When RbAgSe (F-43m) is calculated with r2SCAN meta-GGA, the orientationally averaged effective hole mass (harmonic average) is 0.451 m_e.

We ran DFT-LDA on PbHg4S5 (Imm2) (under biaxial strain of +2% in the (100) plane, other dimensions fixed) and found that its orientationally averaged effective hole mass (harmonic average) is 1.804 m_e.

We ran BLYP+D3 on Cd2ZnTe3 (Cm) (-1% axial strain in the [001] direction) and found that its orientationally averaged effective hole mass (harmonic average) is 0.156 m_e, its total energy per atom referenced to zero strain is 0.369 meV atom⁻¹ and its σ_uniaxial (tensile > 0) is -0.350 GPa.

When Pb2CaI6 (P3m1) (-0.75% biaxial strain in the (0001) plane) is calculated with r²SCAN+D3(BJ), the orientationally averaged effective hole mass (harmonic average) is 0.963 m_e.

We ran DFT (PBE) on Sc4Al3N7 (Immm) and found that its orientationally averaged effective hole mass (harmonic average) is 0.420 m_e.

When indium gallium zinc oxide (R3m) is calculated with r2SCAN meta-GGA (remark: doubtful), the orientationally averaged effective hole mass (harmonic average) is 1.205 m_e.

We ran DFT-LDA on antifluorite Na2Se (Fm-3m) (-1% biaxial strain in the (110) plane) (remark: doubtful) and found that its orientationally averaged effective hole mass (harmonic average) is 0.696 m_e.

When LuInGa2O6 (R3) is calculated with DFT (PBEsol) (remark: doubtful), the orientationally averaged effective hole mass (harmonic average) is 2.683 m_e.

We ran DFT (PBE) on ScLuTa2O8 (P2) (remark: doubtful) and found that its orientationally averaged effective hole mass (harmonic average) is 2.250 m_e.

When orthorhombic tridymite (silicon(IV) oxide) (C2221) is calculated with DFT (PBE) (remark: doubtful), the orientationally averaged effective hole mass (harmonic average) is 2.471 m_e.

When Si3GeO8 (Pmmm) (+0.5% axial strain in the [100] direction) is calculated with DFT (PBEsol), the orientationally averaged effective hole mass (harmonic average) is 1.240 m_e, the total energy per atom referenced to zero strain is 0.319 meV atom⁻¹ and the σ_uniaxial (tensile > 0) is 2.698 GPa.

We ran DFT (PBE) on ZrWO5 (Pmm2) (at 5 gigapascals) and found that its orientationally averaged effective hole mass (harmonic average) is 2.367 m_e.

We ran r2SCAN meta-GGA on Ba2ZrTiO6 (Fm-3m) (+1% axial strain in the [110] direction) and found that its orientationally averaged effective hole mass (harmonic average) is 1.246 m_e, its total energy per atom referenced to zero strain is 1.138 meV atom⁻¹ and its σ_uniaxial (tensile > 0) is 2.640 GPa.

We ran r2SCAN meta-GGA on GaAlN2 (P3m1) (-1.5% isotropic strain within the (11-20) plane) and found that its orientationally averaged effective hole mass (harmonic average) is 0.736 m_e, its total energy per atom referenced to zero strain is 6.835 meV atom⁻¹ and its ⟨σ_∥⟩ (tension positive) is -6.484 GPa.

We ran vdW-DF on KScO2 (I41/amd) (remark: doubtful) and found that its orientationally averaged effective hole mass (harmonic average) is 2.092 m_e.

We ran r2SCAN meta-GGA on cesium hexaiodoplatinate(IV) (Fm-3m) (+2.4% isotropic strain within the (111) plane) (remark: doubtful) and found that its orientationally averaged effective hole mass (harmonic average) is 1.029 m_e.